Computed values

- Ru(0001), with a quarter layer of O in hcp hollows (2×2), band of the antisymmetric C-H stretch of CH3 bonded to Ru (2 modes per cell) at the reacting site after the step InMe3 → InMe2* + Me*, supercell cross-section 1.0 nm²: DFT-PBEsol (remark: not checked against measurements; another conformer than in r2SCAN+rVV10; the product may have lower forms) surface-normal component of the infrared intensity per cell 0.1 km/mol
- the reaction Al(C2H5)* → Al* + C2H5* on Al/Ru-terminated RuAl(110): r2SCAN+rVV10//rev-vdW-DF2 (remark: the same calculation in rev-vdW-DF2 missed its lab check; the slab's lower magnetic state isn't used) activation barrier relative to the adsorbed reactant 0.91 eV
- Cu3Al [Pmmn], free-standing 0.45 nm thick (001) film, with the a axis shorter than b, 4 atomic layers, both faces Al/Cu-terminated and cut 0.77 Å above the next Cu layer: PBEsol on rescaled r2SCAN geometries (remark: not checked against measurements) energy ΔE above the bulk crystalline phase (T = 0 K) 0.519 eV atom⁻¹, effective surface energy γ_eff at 0 K (excess energy per nominal area) 1.55 J m-2
- reactant complex of the gas-phase oxidative addition Ir(hfac)(CO)2 + N2H4 → Ir(hfac)(NH2)2(CO)2, singlet; hfac: hexafluoroacetylacetonate: PW6B95-D3(BJ)//ωB97X-D3(BJ) (remark: not checked against measurements) H − H(separated reactants) at 298 K -30.5 kJ/mol